Pt₂NiAg, film, in (11-20) orientation,, about 8 Å thick, with Au for the outermost Ag
functional: HSE12
remark: doubtful
work function: 4.62 eV